r2SCAN predicts that In3 Lu1 (space group Pm-3m) (cell parameters taken from LaIn3) (remark: doubtful) has a N(E) within ~0.2 eV of E_F of 0.404 states/eV per atom and an average v_F of 8.175 10⁵ m/s.